Calculated properties

Crystal  Symmetry  System  Method  e²qQ/h for ⁶⁹Ga [MHz]  Local spin population from Voronoi analysis [electrons]
wurtzite GaN  P63mc  As on N's site next to Sc on Ga's site, charge +2, spin 1, about Cs symmetry, nucleus: Ga with 4 N at 1.95 to 1.96 Å, 3.51 Å from the atom with the most spin  DD-PBE0 on HSE06 geometries  -2.50  -0.001